{"compound": "AlGaZn₂", "space_group": "C2/m, #12", "system": "at 16 GPa", "method": "HISS", "theoretical energy gap [eV]": 0.0}